Calculated properties

r2SCAN meta-GGA run on spinel HgIn2S4, (100)-oriented surface (remark: may be polar) finished: surface formation energy = 0.51 J/m^2
r2SCAN meta-GGA run on tetragonal YCuSb2 (P4/nmm), (113)-oriented surface finished: surface formation energy = 0.80 J/m^2